Computed values

Calculations on the gas-phase reaction PdCp2 + H2O → PdCp(OH) + CpH with CCSD(T)//PBE0-D3(BJ) (remark: not checked against measurements; the saddle lies below the separated products; a ground state's spin is unsure; the barrier from the reactants' complex may be much higher) yield an activation enthalpy at 298 K (one step, from separated reactants) of 127.9 kJ/mol. With PW6B95-D3(BJ)//ωB97X-D3(BJ), we obtain for the gas-phase reaction Hf(CH3CH(CH3)O)4 + SiH3OH → Hf(CH3CH(CH3)O)3(OSiH3) + CH3CH(CH3)OH (second reactant: a molecular model of a lone silanol, in its smallest model; surface modeled: silica) (remark: not checked against measurements; the saddle lies below the separated products) an activation enthalpy at 298 K (from separated reactants, singlet path) of -40.3 kJ/mol. Calculations on the gas-phase reaction AlI3 + H2O → AlI2(OH) + HI with ωB97M-V//PBE0-D3(BJ) (remark: not checked against measurements; the saddle lies below the separated products; the reactants first form a complex; the barrier from the reactants' complex may be much higher) yield an activation enthalpy at 298 K (one step, from separated reactants) of -7.4 kJ/mol, a Gibbs energy of activation at 298 K and 1 bar (one step, from separated reactants) of 31 kJ/mol, a Gibbs energy of activation at 500 K and 1 bar (one step, from separated reactants) of 58 kJ/mol and a Gibbs energy of activation at 700 K and 1 bar (one step, from separated reactants) of 84 kJ/mol. With ωB97M-V//ωB97X-D3(BJ), we obtain for the gas-phase reaction Si(CH3)2(N(CH3)2)2 + Si(NH2)(OSiH3)3 → Si(CH3)2(N(CH3)2)(NHSi(OSiH3)3) + HN(CH3)2 (second reactant: a molecular model of an amino group on oxide; surface modeled: silicon oxynitride) (remark: not checked against measurements) an activation enthalpy at 298 K (from separated reactants, singlet path) of 99.3 kJ/mol. Calculations on the gas-phase ligand exchange TiBr4 + SiCl4 → TiBr3Cl + SiBrCl3 with ωB97M-V//ωB97X-D3(BJ) (remark: not checked against measurements) yield an activation enthalpy at 298 K (from separated reactants, singlet path) of 126.6 kJ/mol. Calculations on the gas-phase reaction Ta(NtBu)H(NMe2)2 → Ta(NtBu)(NMe2) + HNMe2 with r2SCAN-D4//PBE0-D3(BJ) (remark: not checked against measurements; the saddle lies below the separated products) yield an activation enthalpy at 298 K (one step) of 238.7 kJ/mol. Calculations on the bimolecular gas-phase abstraction step CF3 + SiHCl3 → CHF3 + SiCl3 with PW6B95-D3(BJ)//ωB97X-D3(BJ) (remark: the same calculation in ωB97M-V missed its lab check on activation energies) yield an activation enthalpy at 298 K (from separated reactants, doublet path) of 13.6 kJ/mol. Calculations on the protonolysis reaction Zn(C2H5)2(g) + N2H4(g) → Zn(NH2NH)(C2H5)(g) + C2H6(g) with PBE0-D3(BJ)//ωB97X-D3(BJ) (remark: the same calculation in ωB97M-V missed its lab check on activation energies) yield an activation enthalpy at 298 K (from separated reactants, singlet path) of 85.4 kJ/mol. With PBE0-D3(BJ)//ωB97X-D3(BJ), we obtain for the gas-phase protolysis Ir(acac)3 + HCl → Ir(acac)2Cl + Hacac (Hacac: acetylacetone (enol), acac: acetylacetonate) (remark: the same calculation in ωB97M-V missed its lab check on activation energies) an activation enthalpy at 298 K (from separated reactants, singlet path) of 109.9 kJ/mol. With rev-vdW-DF2//PBE0-D3(BJ), we obtain for the gas-phase reaction AlH2(iPr-amd) → AlH2(CH3) + CH3CH(CH3)NC(CH3)NCHCH3 (iPr-amd: N,N'-diisopropylacetamidinate) (remark: the same calculation in ωB97M-V missed its lab check on main-group barriers; the saddle lies below the separated products; a bond opens before this saddle, over an unknown barrier) an activation enthalpy at 298 K (one step) of 203.1 kJ/mol. Calculations on the gas-phase reaction Ti(OiPr)4 → TiH(OiPr)3 + Me2CO with ωB97M-V//PBE0-D3(BJ) (remark: not checked against measurements; the saddle lies below the separated products) yield an activation enthalpy at 298 K (one step) of 184.9 kJ/mol, a Gibbs energy of activation at 298 K and 1 bar (one step) of 184 kJ/mol, a Gibbs energy of activation at 500 K and 1 bar (one step) of 182 kJ/mol and a Gibbs energy of activation at 700 K and 1 bar (one step) of 180 kJ/mol. With PW6B95-D3(BJ)//ωB97X-D3(BJ), we obtain for the gas-phase abstraction Ru(CH2CHCHCH2)(PhEt) + CH3 → Ru(cyclo[C(CH2CH2)CHCHCHCHCH])(CH2CHCHCH2) + CH4 (PhEt: ethylbenzene) (remark: the same calculation in ωB97M-V missed its lab check on activation energies) an activation enthalpy at 298 K (from separated reactants, doublet path) of 43.0 kJ/mol. Calculations on the gas-phase reaction SnCl3(NEt2) → SnCl3(NHEt) + C2H4 with r2SCAN-D4//PBE0-D3(BJ) (remark: not checked against measurements) yield an activation enthalpy at 298 K (one step) of 236.4 kJ/mol. Calculations on the gas-phase reaction GeMe4 + HF → GeMe3F + CH4 with ωB97M-V//PBE0-D3(BJ) (remark: not checked against measurements; the barrier from the reactants' complex may be much higher) yield an activation enthalpy at 298 K (one step, from separated reactants) of 140.8 kJ/mol, a Gibbs energy of activation at 298 K and 1 bar (one step, from separated reactants) of 180 kJ/mol, a Gibbs energy of activation at 500 K and 1 bar (one step, from separated reactants) of 207 kJ/mol and a Gibbs energy of activation at 700 K and 1 bar (one step, from separated reactants) of 234 kJ/mol. Calculations on SiCl(CH3)3 + SiH4 → CH3SiCl(CH3)SiH3 + CH4 (silylation, gas phase) with r2SCAN-D4//ωB97X-D3(BJ) (remark: not checked against measurements) yield an activation enthalpy at 298 K (from separated reactants, singlet path) of 286.7 kJ/mol. Calculations on the gas-phase reaction Hf(CH3)2Cp2 + SiH3NHSiH3 → Hf(N(SiH3)2)(CH3)Cp2 + CH4 (second reactant: a molecular model of an imide bridge; surface modeled: silicon nitride) with r2SCAN-D4//ωB97X-D3(BJ) (remark: not checked against measurements) yield an activation enthalpy at 298 K (from separated reactants, singlet path) of 47.7 kJ/mol. With ωB97M-V//PBE0-D3(BJ), we obtain for the gas-phase reaction Zr(nPr)Cl3 → ZrHCl3 + propene (remark: not checked against measurements; the saddle lies below the separated products) an activation enthalpy at 298 K (one step) of 105.7 kJ/mol, a Gibbs energy of activation at 298 K and 1 bar (one step) of 109 kJ/mol, a Gibbs energy of activation at 500 K and 1 bar (one step) of 111 kJ/mol and a Gibbs energy of activation at 700 K and 1 bar (one step) of 113 kJ/mol. With ωB97M-V//ωB97X-D3(BJ), we obtain for the gas-phase protolysis MoCp(CO)2(NO) + HI → MoI(CO)2(NO) + CpH (remark: this method missed its lab check on activation energies) an activation enthalpy at 298 K (from separated reactants, singlet path) of 100.0 kJ/mol. Calculations on the gas-phase reaction Hf(N(CH3)2)3Cp + HOSiH2OSiH2OH → Hf(OSiH2OSiH2OH)(N(CH3)2)3 + CpH (second reactant: a molecular model of a pair of neighbouring silanols; surface modeled: silica) with PBE0-D3(BJ)//ωB97X-D3(BJ) (remark: not checked against measurements; a proton relay through the neighboring OH wasn't searched, and can be far lower; another of the model's groups binds in the highest saddle, which may lie too low) yield an activation enthalpy at 298 K (from separated reactants, singlet path) of 8.3 kJ/mol. With r2SCAN-D4//PBE0-D3(BJ), we obtain for the gas-phase reaction IrHF2 → IrF + HF (remark: not checked against measurements; the saddle lies below the separated products) an activation enthalpy at 298 K (one step) of 154.2 kJ/mol. Calculations on the gas-phase reaction Mg(OiPr)2 → MgH(OiPr) + Me2CO with ωB97M-V//PBE0-D3(BJ) (remark: not checked against measurements; the saddle lies below the separated products) yield an activation enthalpy at 298 K (one step) of 114.4 kJ/mol, a Gibbs energy of activation at 298 K and 1 bar (one step) of 114 kJ/mol, a Gibbs energy of activation at 500 K and 1 bar (one step) of 113 kJ/mol and a Gibbs energy of activation at 700 K and 1 bar (one step) of 111 kJ/mol. With PW6B95-D3(BJ)//ωB97X-D3(BJ), we obtain for the gas-phase protolysis MoCl4 + (CH3)3CNH2 → Mo((CH3)3CNH)Cl3 + HCl (remark: the same calculation in ωB97M-V missed its lab check on activation energies) an activation enthalpy at 298 K (from separated reactants, triplet path) of 32.3 kJ/mol. With CCSD(T)//PBE0-D3(BJ), we obtain for the gas-phase reaction GaH3 + NH3 → GaH2(NH2) + H2 (remark: not checked against measurements; the barrier from the reactants' complex may be much higher) an activation enthalpy at 298 K (one step, from separated reactants) of 63.9 kJ/mol. With r2SCAN-D4//PBE0-D3(BJ), we obtain for the gas-phase reaction TaMe5 + NH3 → TaMe4(NH2) + CH4 (remark: not checked against measurements; the barrier from the reactants' complex may be much higher) an activation enthalpy at 298 K (one step, from separated reactants) of 26.9 kJ/mol. Calculations on the gas-phase reaction Ga(OEt)3 + H2S → Ga(OEt)2(SH) + EtOH with PBE0-D3(BJ) (remark: not checked against measurements; the reactants first form a complex; the barrier from the reactants' complex may be much higher) yield an activation enthalpy at 298 K (one step, from separated reactants) of -33.0 kJ/mol and an activation entropy at 298 K and 1 bar (one step, from separated reactants) of -155 J/(mol K). Calculations on the vapor-phase oxidative addition (OA) step MoCl4 + CH3OH → MoH(CH3O)Cl4 with ωB97M-V//ωB97X-D3(BJ) (remark: this method missed its lab check on activation energies) yield an activation enthalpy at 298 K (from separated reactants, singlet path) of 212.5 kJ/mol. Calculations on the gas-phase reaction Ge(hmds)2 + NH3 → Ge(NH2)(hmds) + SiMe3(NHSiMe3) (hmds: bis(trimethylsilyl)amido) with ωB97M-V//PBE0-D3(BJ) (remark: not checked against measurements; the barrier from the reactants' complex may be much higher) yield an activation enthalpy at 298 K (one step, from separated reactants) of 33.6 kJ/mol, a Gibbs energy of activation at 298 K and 1 bar (one step, from separated reactants) of 82 kJ/mol, a Gibbs energy of activation at 500 K and 1 bar (one step, from separated reactants) of 115 kJ/mol and a Gibbs energy of activation at 700 K and 1 bar (one step, from separated reactants) of 147 kJ/mol. With r2SCAN-D4//ωB97X-D3(BJ), we obtain for the gas-phase reaction C6H5NH2 + cyclo[OSiH2OSiH2OSiH2] → C6H5NHSiH2OSiH2OSiH2OH (second reactant: a molecular model of a siloxane ring of three Si; surface modeled: silica) (remark: not checked against measurements) an activation enthalpy at 298 K (from separated reactants, singlet path) of 112.1 kJ/mol. With ωB97M-V//PBE0-D3(BJ), we obtain for the gas-phase reaction PtHMe(cod) → Pt(cod) + CH4 (cod: 1,5-cyclooctadiene) (remark: not checked against measurements; the saddle lies below the separated products) an activation enthalpy at 298 K (one step) of 114.1 kJ/mol, a Gibbs energy of activation at 298 K and 1 bar (one step) of 110 kJ/mol, a Gibbs energy of activation at 500 K and 1 bar (one step) of 108 kJ/mol and a Gibbs energy of activation at 700 K and 1 bar (one step) of 106 kJ/mol. With CCSD(T)//PBE0-D3(BJ), we obtain for the gas-phase reaction GeH3(OSiMe3) → GeH2 + SiMe3(OH) (remark: not checked against measurements) an activation enthalpy at 298 K (one step) of 244.1 kJ/mol. With ωB97M-V//PBE0-D3(BJ), we obtain for the gas-phase reaction MoO(NMe2)4 → Mo(O)H(NMe2)3 + MeN=CH2 (remark: not checked against measurements) an activation enthalpy at 298 K (one step) of 168.1 kJ/mol, a Gibbs energy of activation at 298 K and 1 bar (one step) of 175 kJ/mol, a Gibbs energy of activation at 500 K and 1 bar (one step) of 179 kJ/mol and a Gibbs energy of activation at 700 K and 1 bar (one step) of 182 kJ/mol. Calculations on the gas-phase reaction SnH3(OMe) → SnH4 + HCHO with CCSD(T)//PBE0-D3(BJ) (remark: not checked against measurements) yield an activation enthalpy at 298 K (one step) of 232.2 kJ/mol.